Relaxed structures from a DFT study of B2H6 adsorbed on bare monoclinic HfO2(001)

They can include metastable forms and reference structures, such as a clean host or a free molecule. Learned potentials proposed many of the starting structures, and made any amorphous part.

A slab (B2H6Hf32O64), relaxed in r2SCAN+rVV10 with the first 24 atoms held:
104
Lattice="10.179 0 0 0 10.3684 0 0 0 31" pbc="T T F"
O 4.043 3.686 5
O 9.132 3.686 5
O 4.043 8.87 5
O 9.132 8.87 5
O 1.29 1.035 5.263
O 6.38 1.035 5.263
O 1.29 6.219 5.263
O 6.38 6.219 5.263
Hf 2.806 4.949 5.895
Hf 7.896 4.949 5.895
Hf 2.806 10.133 5.895
Hf 7.896 10.133 5.895
Hf 0.106 2.399 6.099
Hf 5.196 2.399 6.099
Hf 0.106 7.583 6.099
Hf 5.196 7.583 6.099
O 1.55 3.67 6.667
O 6.64 3.67 6.667
O 1.55 8.854 6.667
O 6.64 8.854 6.667
O 3.633 1.3 6.998
O 8.723 1.3 6.998
O 3.633 6.484 6.998
O 8.723 6.484 6.998
O 3.935 3.971 7.553
O 9.012 3.962 7.613
O 3.926 9.14 7.587
O 9.012 9.161 7.601
O 0.875 1.592 7.985
O 5.968 1.593 7.973
O 0.874 6.775 7.997
O 5.965 6.785 7.985
Hf 2.483 2.8 8.444
Hf 7.553 2.802 8.48
Hf 2.462 8.001 8.478
Hf 7.553 7.995 8.471
Hf 4.771 0.213 8.809
Hf 9.819 0.255 8.825
Hf 4.733 5.421 8.802
Hf 9.845 5.41 8.839
O 1.207 4.126 9.315
O 6.34 4.205 9.277
O 6.323 9.327 9.319
O 1.211 9.365 9.294
O 3.217 1.296 9.694
O 8.279 1.309 9.714
O 3.173 6.481 9.737
O 8.283 6.503 9.744
O 3.618 3.847 10.076
O 3.562 9.009 10.192
O 8.672 9.046 10.218
O 8.695 3.873 10.268
O 5.606 1.01 10.592
O 0.481 1.056 10.685
O 0.453 6.182 10.674
O 5.526 6.194 10.662
Hf 2.082 4.915 11.097
Hf 7.124 4.979 11.092
Hf 2.047 10.121 11.088
Hf 7.149 10.156 11.14
Hf 4.384 2.406 11.374
Hf 9.506 2.447 11.549
Hf 4.249 7.508 11.526
Hf 9.415 7.568 11.458
O 6.029 3.536 11.881
O 0.755 8.817 11.94
O 5.756 8.894 11.985
O 0.86 3.674 12.092
O 2.901 1.241 12.273
O 8.024 1.276 12.335
O 2.728 6.37 12.387
O 7.844 6.499 12.375
O 3.364 3.834 12.63
O 3.083 9.06 12.862
O 8.138 9.144 12.933
O 8.243 4.001 13.093
O 5.277 1.519 13.195
O 0.036 6.75 13.34
O 5.064 6.756 13.327
O 0.147 1.704 13.461
Hf 1.983 2.594 13.733
Hf 6.63 2.851 13.84
Hf 6.501 8.049 13.801
Hf 4.11 0.117 13.924
Hf 1.5 8.065 13.864
Hf 9.014 0.335 14.044
Hf 3.689 5.33 14.141
Hf 8.751 5.708 14.071
O 5.412 4.188 14.618
O 0.286 9.404 14.689
O 5.486 9.366 14.808
O 2.864 1.205 14.903
O 2.205 4.142 14.891
O 7.754 1.549 14.959
O 7.546 6.829 15.019
O 2.658 6.914 14.967
H 9.417 4.117 15.441
H 9.917 6.828 15.897
H 0.959 5.124 16.145
B 10.067 4.419 16.431
B 0.203 6.069 16.699
H 0.198 3.492 17.097
H 9.416 5.284 17.177
H 0.788 6.511 17.628

A slab (B2H6Hf32O64), relaxed in r2SCAN+rVV10 with the first 24 atoms held:
104
Lattice="10.179 0 0 0 10.3684 0 0 0 31" pbc="T T F"
O 4.043 3.686 5
O 9.132 3.686 5
O 4.043 8.87 5
O 9.132 8.87 5
O 1.29 1.035 5.263
O 6.38 1.035 5.263
O 1.29 6.219 5.263
O 6.38 6.219 5.263
Hf 2.806 4.949 5.895
Hf 7.896 4.949 5.895
Hf 2.806 10.133 5.895
Hf 7.896 10.133 5.895
Hf 0.106 2.399 6.099
Hf 5.196 2.399 6.099
Hf 0.106 7.583 6.099
Hf 5.196 7.583 6.099
O 1.55 3.67 6.667
O 6.64 3.67 6.667
O 1.55 8.854 6.667
O 6.64 8.854 6.667
O 3.633 1.3 6.998
O 8.723 1.3 6.998
O 3.633 6.484 6.998
O 8.723 6.484 6.998
O 3.925 3.967 7.595
O 9.014 3.965 7.595
O 3.927 9.151 7.591
O 9.013 9.152 7.596
O 0.872 1.603 7.988
O 5.964 1.6 7.985
O 0.875 6.784 7.986
O 5.964 6.784 7.984
Hf 2.461 2.817 8.472
Hf 7.55 2.817 8.475
Hf 2.464 8.001 8.469
Hf 7.55 8.002 8.473
Hf 4.745 0.238 8.817
Hf 9.833 0.24 8.819
Hf 4.744 5.425 8.817
Hf 9.835 5.422 8.816
O 1.227 4.176 9.295
O 6.317 4.179 9.292
O 1.234 9.37 9.283
O 6.318 9.362 9.295
O 3.197 1.324 9.725
O 8.283 1.32 9.73
O 3.198 6.509 9.724
O 8.288 6.506 9.724
O 3.582 3.866 10.211
O 8.672 3.858 10.215
O 8.676 9.049 10.214
O 3.593 9.052 10.202
O 5.554 1.014 10.647
O 0.462 6.187 10.645
O 5.56 6.203 10.642
O 0.459 1.005 10.656
Hf 2.038 4.949 11.121
Hf 7.132 4.954 11.117
Hf 2.043 10.132 11.112
Hf 7.137 10.144 11.12
Hf 4.315 2.373 11.464
Hf 9.406 2.367 11.48
Hf 4.332 7.567 11.463
Hf 9.413 7.555 11.463
O 5.894 3.604 11.947
O 0.842 8.746 11.92
O 0.814 3.59 11.956
O 5.924 8.78 11.958
O 2.844 1.227 12.344
O 2.863 6.415 12.338
O 7.943 6.416 12.344
O 7.939 1.223 12.358
O 3.145 3.894 12.935
O 8.233 3.898 12.928
O 3.171 9.074 12.911
O 8.259 9.081 12.948
O 0.123 1.532 13.303
O 5.214 1.532 13.273
O 0.139 6.706 13.271
O 5.238 6.721 13.275
Hf 1.574 2.802 13.842
Hf 6.664 2.807 13.826
Hf 1.619 7.955 13.803
Hf 6.677 7.997 13.846
Hf 3.952 0.253 14.035
Hf 3.987 5.425 14.033
Hf 9.056 5.429 14.038
Hf 9.061 0.227 14.089
O 0.487 9.35 14.622
O 0.389 4.165 14.682
O 5.489 4.166 14.684
O 5.463 9.351 14.676
O 2.732 1.524 14.946
O 7.804 1.557 14.938
O 2.754 6.676 14.94
O 7.817 6.682 14.946
H 8.065 9.293 15.618
B 8.312 9.834 16.671
H 9.273 0.16 16.774
H 7.233 0.055 17.088
H 8.369 8.857 17.537
H 6.342 8.708 17.756
B 7.254 9.433 17.974
H 7.483 9.896 19.041

A slab (B2H6Hf32O64), relaxed in r2SCAN+rVV10 with the first 24 atoms held:
104
Lattice="10.179 0 0 0 10.3684 0 0 0 31" pbc="T T F"
O 4.043 3.686 5
O 9.132 3.686 5
O 4.043 8.87 5
O 9.132 8.87 5
O 1.29 1.035 5.263
O 6.38 1.035 5.263
O 1.29 6.219 5.263
O 6.38 6.219 5.263
Hf 2.806 4.949 5.895
Hf 7.896 4.949 5.895
Hf 2.806 10.133 5.895
Hf 7.896 10.133 5.895
Hf 0.106 2.399 6.099
Hf 5.196 2.399 6.099
Hf 0.106 7.583 6.099
Hf 5.196 7.583 6.099
O 1.55 3.67 6.667
O 6.64 3.67 6.667
O 1.55 8.854 6.667
O 6.64 8.854 6.667
O 3.633 1.3 6.998
O 8.723 1.3 6.998
O 3.633 6.484 6.998
O 8.723 6.484 6.998
O 3.921 3.973 7.598
O 9.017 3.957 7.584
O 3.925 9.145 7.605
O 9.019 9.156 7.571
O 0.878 1.599 7.981
O 5.968 1.583 7.998
O 0.881 6.774 7.965
O 5.966 6.773 7.981
Hf 2.464 2.809 8.475
Hf 7.553 2.815 8.472
Hf 2.463 7.987 8.477
Hf 7.567 7.984 8.453
Hf 4.757 0.218 8.836
Hf 9.831 0.241 8.812
Hf 4.728 5.437 8.82
Hf 9.854 5.405 8.806
O 1.222 4.138 9.326
O 6.293 4.171 9.299
O 6.289 9.293 9.339
O 1.25 9.383 9.279
O 3.205 1.308 9.736
O 8.274 1.313 9.73
O 3.174 6.473 9.702
O 8.306 6.489 9.696
O 8.696 9.047 10.123
O 3.578 3.847 10.213
O 8.647 3.843 10.183
O 3.613 9.039 10.237
O 0.517 6.22 10.578
O 0.462 1.034 10.652
O 5.541 0.978 10.689
O 5.564 6.239 10.672
Hf 7.112 4.924 11.088
Hf 2.067 4.994 11.12
Hf 7.147 10.085 11.127
Hf 2.059 10.159 11.099
Hf 9.478 7.596 11.387
Hf 9.353 2.347 11.489
Hf 4.312 2.368 11.474
Hf 4.424 7.648 11.552
O 0.903 8.75 11.875
O 5.85 3.611 11.957
O 0.628 3.798 12.019
O 5.965 8.838 12.162
O 7.969 6.428 12.271
O 2.947 6.472 12.328
O 7.888 1.162 12.356
O 2.73 1.335 12.359
O 8.421 8.99 12.743
O 8.18 3.834 12.848
O 3.084 3.96 12.887
O 3.158 9.18 12.956
O 0.219 6.71 13.178
O 0.032 1.569 13.295
O 5.123 1.538 13.358
O 5.3 6.786 13.415
Hf 1.503 2.844 13.773
Hf 7.108 7.628 13.775
Hf 1.618 8.013 13.807
Hf 6.601 2.824 13.87
Hf 9.333 5.198 13.853
Hf 3.963 5.467 14.038
Hf 8.946 0.181 14.08
Hf 3.666 0.46 14.125
O 0.45 9.406 14.582
O 5.405 4.173 14.7
O 0.492 4.151 14.817
O 7.803 1.63 14.913
O 8.082 6.266 14.862
O 2.711 6.696 14.928
H 4.967 9.293 14.908
O 2.526 1.724 15.013
O 7.629 9.157 15.172
H 3.287 9.629 15.877
H 4.764 0.578 15.965
H 6.352 7.588 15.953
B 4.522 9.733 15.979
B 7.074 8.539 16.233
H 4.949 9.184 16.942
H 7.307 8.783 17.371
